First-principles data

Task: estimate the HSE06 result for Cd33Br64 (R-3).
Answer: calculated band gap 0.45 eV

Task: estimate the r²SCAN result for Al2CuMn3Ge2 (P-4m2).
Answer: calculated band gap 0.00 eV